CdZnIn₄O₈ in R3m, neutral Hᵢ defect, 28-atom supercell, referenced to the pure elements by SevenNet-0 (machine-learned potential) → E_f -0.22 eV
FrSeO2F in P21/m by r²SCAN (remark: doubtful: the cell isn't fully relaxed) → calculated band gap E_g 4.01 eV
Ru4Co, (0001) film, about 11 Å thick ({111} on the underlying cubic axes), with Cu for the outermost Ru by GGA-PBEsol → work function φ 4.93 eV
lithium azide (LiN3) in C2/m, (010) surface, 8.2 Å film by HISS → calculated direct band gap 5.723 eV